Computed values

Formula  Functional  Newly formed Ti–F bond distance in product 1 [Å]  Mayer bond order (MBO) of the newly formed Ti–F bond in the first product  Hirshfeld charge of Ti in the first product [e]  r(H–I) for the bond formed in the second product [Å]  Mayer bond order of the new H-I bond in the second product
gas-phase proton-transfer reaction TiFI3 + HF → TiF2I2 + HI  ωB97X-D3(BJ)  1.73  1.03  0.49  1.61  0.99